DFT results

When Sc4AuAg2In in R-3m, No. 166 is calculated with r²SCAN+SOC, the volume is 20.3 Å³ per atom.
We ran HSE12s on Pb3O4 in Pbam, No. 55 (-0.5% biaxial strain in the (001) plane) and found that its computed smallest direct gap is 2.722 eV and its hole mass (harmonic mean over directions) is 0.621 m_e.
When RuAu7 in I4/mmm, No. 139 is calculated with DFT (r2SCAN), the density of states within about 0.4 eV of the Fermi level is 0.557 states/eV per atom and the largest spin moment on one atom is 1.758 μB.
When V2Pt3 in Immm, No. 71 (+3% biaxial strain in the (100) plane, other dimensions held) is calculated with DFT (r2SCAN), the mean distance to the nearest neighbour is 2.703 Å, the shortest distance from Pt to its first shell of neighbours is 2.701 Å and the longest distance from Pt to its first shell of neighbours is 2.872 Å.
We ran DFT (r2SCAN) on Ba2NiFe2O6 in Cmce, No. 64 and found that its largest spin moment on one atom is 3.840 μB.
We ran hybrid DFT (HSE06) on rock salt NbC (+3.38% shear strain between [110] and [001]) and found that its energy relative to the unstrained cell is 8.341 meV/atom and its shear stress is 6.662 GPa.
We ran PET-MAD-S 1.6 (machine-learned potential) on Cd6Zn2Se5Te3 in P3m1, No. 156 and found that its elastic constant C44 is 12.10 GPa, its Poisson's ratio (Hill average) is 0.346, its longitudinal speed of sound in a polycrystal is 3.442 km/s, its transverse speed of sound in a polycrystal is 1.668 km/s and its elastic Debye temperature is 180.6 K.
When NbWIrCu in Pmm2 is calculated with MS-B86bl (remark: doubtful: it includes the strain energy of another functional's geometry), the formation energy is -0.12 eV per atom.
We ran rigid-ion Morse (force field) on Zn4SiGe3O12 in Cm (+2% biaxial strain in the (010) plane) and found that its volume is 13.9 Å³ per atom.
We ran r²SCAN+D3(BJ) on C17H22B10 in P-1, No. 2 (at 4 GPa) (remark: doubtful) and found that its mean electron effective mass is 2.79 electron masses.
When C4H10O in P1, No. 1 is calculated with HSE06+D3(BJ), the computed band gap is 7.51 eV.
We ran hybrid DFT (HSE06) on Mg2CdZnS4 in Cm, No. 8 (Cm order) and found that its formation energy is -1.19 eV per atom.
We ran SG4 on Ag8Pd in P-3m1, No. 164 and found that its formation energy is -0.01 eV per atom.
When TiNb3Co7Cu in R3m, No. 160 is calculated with MACE-MPA-0 (machine-learned potential), the shear modulus (Hill average) is 68.67 GPa, the Young's modulus (Hill average) is 185.7 GPa, the elastic constant C11 is 318.2 GPa, the elastic constant C12 is 168.6 GPa, the elastic constant C13 is 151.9 GPa and the elastic constant C33 is 300.6 GPa.
When HfMnIr2Co2Al2 in P-4m2, No. 115 is calculated with RPA@PBEsol (remark: doubtful: it includes the strain energy of another functional's geometry), the formation energy is -0.63 eV per atom.
We ran HSE06+BSE on alpha-quartz SiO2 in P3221 (+2.4% shear strain between [11-20] and [0001]) and found that its binding energy of the lowest direct exciton is 1.234 eV, its reflectance at 589 nm is 5.257 % and its refractive index at 589 nm is 1.595. Experiment gives unstrained SiO2 (quartz, P3121) a refractive index of 1.54 (rounded). Experiment gives unstrained SiO2 (α-quartz, P3121) an exciton binding energy of 0.6 eV (single crystal, approximate, absorption edge minus first exciton peak).